DFT results

Q: What does rSCAN give for ordered Sn0.25Ge0.25Si0.5O2 (space group Imm2) (remark: doubtful: it includes the strain energy of another functional's geometry)?
A: The formation enthalpy is -2.32 eV per atom.

Task: estimate the r²SCAN result for VNiBa2O6 (space group Fm-3m).
Answer: maximum atom-resolved spin moment 1.390 Bohr magnetons

Q: What does GGA-PBEsol give for ScTiO3 (space group R3c)?
A: The density of electronic states g(E) within roughly 0.2 eV on either side of the Fermi level is 0.403 states/eV per atom, the near-E_F spin polarization is 17.61 % and the maximum atom-resolved spin moment is 0.493 Bohr magnetons.

Q: What does GGA-PBE give for VNb5N3 (space group Cm) (+0.75% (001) biaxial strain)?
A: The lattice constant a is 5.276 Å, the lattice constant b is 9.187 Å, the cell length c is 4.897 Å, the ρ_calc is 7.803 g cm⁻³, the mean distance to the closest neighbouring atom is 2.111 Å and the minimum distance from Nb to its nearest neighbors is 2.135 Å.

Task: estimate the GGA-PBEsol result for Si4CGe3 (space group Amm2) (+0.8% uniaxial strain parallel to [010]).
Answer: lattice constant a 3.707 Å, lattice constant b 7.532 Å, cell length c 10.50 Å, ρ_calc 3.877 g cm⁻³, mean distance to the closest neighbouring atom 2.168 Å and minimum distance from Si to its nearest neighbors 1.993 Å

Q: What does SCAN give for LaLuO3 (space group P3m1) (remark: doubtful)?
A: The directional harmonic mean hole mass ⟨1/m_h*⟩⁻¹ is 1.244 m₀.

Task: estimate the DFT-LDA result for MnMgTe2 (space group P-3m1) (remark: not the ground state; doubtful).
Answer: lowest q = 0 optical phonon frequency ν_opt (minus sign if imaginary) 97.29 1/cm

Q: What does r²SCAN give for Fe2CoPd2Ni (space group Amm2)?
A: The net spin moment is 1.59 Bohr magnetons per atom.

Q: What does PET-OMat-S (machine-learned potential) give for Ta2MoSi6 (space group Immm)?
A: The formation enthalpy is -0.42 eV per atom.

Q: What does PBEsol+D3 give for GaIn2P2As (space group Imm2)?
A: The average volume per atom is 24.0 Å³/atom.

Task: estimate the DFT-LDA result for ScB7N8 (space group Pmm2).
Answer: calculated band gap 0.00 eV

Q: What does GGA-PBE give for TiMoN2 (space group P4/mmm) (remark: doubtful)?
A: The density of electronic states g(E) within roughly 0.2 eV on either side of the Fermi level is 0.591 states/eV per atom.

Q: What does SCAN give for MgCaH4 (space group P21/m) (-2.25% biaxial (010) strain at constant perpendicular cell length)?
A: The calculated lowest direct band-gap energy E_dir is 3.502 eV.

Task: estimate the DFT-LDA result for Hf2SSe3 (space group P3m1).
Answer: average volume per atom 22.6 Å³/atom

Task: estimate the PBE+D3(BJ) result for ordered Al2S1.5Se1.5 (space group P2/m) (remark: doubtful).
Answer: average electron effective mass 0.29 m₀

Q: What does HSE06@PBE give for sodium bifluoride (space group R-3m) (-1.2% uniaxial strain parallel to [0001])?
A: The calculated lowest direct band-gap energy E_dir is 9.066 eV.